First-principles data

| Formula | Case | Method | Spin magnetic moment within the atom-centered spheres of the SiBr at 9.06 fs into the trajectory [μB] | Spin magnetic moment within the atom-centered spheres of the SiBr at 18.48 fs into the trajectory [μB] | Spin magnetic moment within the atom-centered spheres of the SiBr at 28.14 fs into the trajectory [μB] | Spin magnetic moment within the atom-centered spheres of the SiBr at 38.13 fs into the trajectory [μB] | Spin magnetic moment within the atom-centered spheres of the SiBr at 50.23 fs into the trajectory [μB] | Spin magnetic moment within the atom-centered spheres of the SiBr at 61.07 fs into the trajectory [μB] |
|---|---|---|---|---|---|---|---|---|
| initially bare Si(100), with buckled dimers (p(2×2)), then modified (added HBr: 1.7 per nm²) | recoil ejection of SiBr from the surface, kick along the outward normal to the group SiBr as a whole, which has 3 Si-Si bonds to the surface and whose Si lies 2.08 Å below the highest atom, 1.18 nm² cell at 0 K, one trajectory after a recoil of 18.89 eV | r²SCAN molecular dynamics | 0.00 | 0.00 | 0.00 | 0.00 | 0.00 | 0.00 |